crystal & space group & functional & result \\
\hline
LiScSi2 & #63 & phonons alone in r2SCAN, at 300 K & mean free path of electrons at 300 K in r2SCAN, with any correction for spin-orbit coupling 14.2 nm; phonon-limited resistivity at 300 K in r2SCAN, with any correction for spin-orbit coupling 28.41 μΩ cm \\
CaCu5-type SrCu5 & P6/mmm & phonons alone in r2SCAN, at 300 K & mean free path of electrons at 300 K in r2SCAN, with any correction for spin-orbit coupling 12.3 nm; phonon-limited resistivity at 300 K in r2SCAN, with any correction for spin-orbit coupling 10.36 μΩ cm \\
SrLa4Ni6In11 & #65 & phonons alone in r2SCAN, at 300 K & mean free path of electrons at 300 K in r2SCAN, with any correction for spin-orbit coupling 7.6 nm; phonon-limited resistivity at 300 K in r2SCAN, with any correction for spin-orbit coupling 50.02 μΩ cm \\
Ca2AgSi3 & #69 & phonons alone in r2SCAN, at 300 K & mean free path of electrons at 300 K in r2SCAN, with any correction for spin-orbit coupling 14.8 nm; phonon-limited resistivity at 300 K 46.50 μΩ cm \\
Ti3Ta2C4 & #12 & the Boltzmann equation for a metal (on r2SCAN's electron-phonon coupling, with PBEsol's spin-orbit correction) & mean free path of electrons at 300 K in r2SCAN, with any correction for spin-orbit coupling 7.4 nm; phonon-limited resistivity at 300 K in r2SCAN, with any correction for spin-orbit coupling 34.23 μΩ cm; resistivity at 300 K of a square wire 8 nm wide in r2SCAN, with any correction for spin-orbit coupling 42.1 μΩ cm; Drude lifetime of the electrons at 300 K in r2SCAN, with any correction for spin-orbit coupling 17.2 fs; ratio of the highest to the lowest resistivity by direction in r2SCAN, with any correction for spin-orbit coupling 2.21; phonon-limited resistivity at 300 K along the best direction in r2SCAN, with any correction for spin-orbit coupling 24.99 μΩ cm \\
ScHf3 & #194 & the Boltzmann equation for a metal (on r2SCAN's electron-phonon coupling, with PBEsol's spin-orbit correction) & mean free path of electrons at 300 K in r2SCAN, with any correction for spin-orbit coupling 5.0 nm; phonon-limited resistivity at 300 K 47.55 μΩ cm; resistivity at 300 K of a square wire 8 nm wide in r2SCAN, with any correction for spin-orbit coupling 53.1 μΩ cm; Drude lifetime of the electrons at 300 K in r2SCAN, with any correction for spin-orbit coupling 11.0 fs; ratio of the highest to the lowest resistivity by direction in r2SCAN, with any correction for spin-orbit coupling 1.02; phonon-limited resistivity at 300 K along the best direction in r2SCAN, with any correction for spin-orbit coupling 47.25 μΩ cm \\
BiSc3Te2 & #71 & the Boltzmann equation for a metal (on r2SCAN's electron-phonon coupling, with PBEsol's spin-orbit correction) & mean free path of electrons at 300 K in r2SCAN, with any correction for spin-orbit coupling 3.7 nm; phonon-limited resistivity at 300 K in r2SCAN, with any correction for spin-orbit coupling 43.04 μΩ cm; resistivity at 300 K of a square wire 8 nm wide in r2SCAN, with any correction for spin-orbit coupling 50.4 μΩ cm; Drude lifetime of the electrons at 300 K in r2SCAN, with any correction for spin-orbit coupling 6.8 fs; ratio of the highest to the lowest resistivity by direction 1.14; phonon-limited resistivity at 300 K along the best direction 40.65 μΩ cm \\
Tc2N & P63/mmc & phonons alone in r2SCAN, at 300 K & mean free path of electrons at 300 K in r2SCAN, with any correction for spin-orbit coupling 4.3 nm; phonon-limited resistivity at 300 K in r2SCAN, with any correction for spin-orbit coupling 25.30 μΩ cm \\
Y3Ti2N4 & #12 & phonons alone in r2SCAN, at 300 K & mean free path of electrons at 300 K in r2SCAN, with any correction for spin-orbit coupling 5.6 nm; phonon-limited resistivity at 300 K 54.29 μΩ cm \\
γ-Nb4N3 & #139 & phonons alone in r2SCAN, at 300 K & mean free path of electrons at 300 K in r2SCAN, with any correction for spin-orbit coupling 3.4 nm; phonon-limited resistivity at 300 K in r2SCAN, with any correction for spin-orbit coupling 36.17 μΩ cm \\
ordered Hf0.8Ti0.2C & #87 & the Boltzmann equation for a metal (on r2SCAN's electron-phonon coupling, with PBEsol's spin-orbit correction) & mean free path of electrons at 300 K in r2SCAN, with any correction for spin-orbit coupling 20.9 nm; phonon-limited resistivity at 300 K in r2SCAN, with any correction for spin-orbit coupling 17.21 μΩ cm; resistivity at 300 K of a square wire 8 nm wide in r2SCAN, with any correction for spin-orbit coupling 45.0 μΩ cm; Drude lifetime of the electrons at 300 K 25.32 fs; ratio of the highest to the lowest resistivity by direction in r2SCAN, with any correction for spin-orbit coupling 1.05; phonon-limited resistivity at 300 K along the best direction in r2SCAN, with any correction for spin-orbit coupling 16.94 μΩ cm \\
Zr2N & #136 & phonons alone in r2SCAN, at 300 K & mean free path of electrons at 300 K in r2SCAN, with any correction for spin-orbit coupling 5.8 nm; phonon-limited resistivity at 300 K in r2SCAN, with any correction for spin-orbit coupling 27.27 μΩ cm \\